First-principles data

| formula | space group | system | functional | cleavage energy E_cl [J/m^2] |
|---|---|---|---|---|
| 3R-MoS2 | R3m | sheet, 2 layers | r²SCAN+D3(BJ) | 0.46 |